Computed values

* MgMn<sub>2</sub>Pd<sub>3</sub> intermetallic (space group Pmmm, #47): r²SCAN calculated density 8.32 g/cm3, decomposition energy ΔE<sub>d</sub> (compound minus competing phases) 18 meV per atom, cohesive energy E<sub>c</sub> 4.00 eV/atom, D(E<sub>F</sub>) 0.23 per eV per atom